| Formula | Space group | Theory | Remark | Calculated band gap [eV] |
|---|---|---|---|---|
| Sm2MgS4 | Fd-3m, #227 | DFT-HSE06 | 4f levels left out | 2.48 |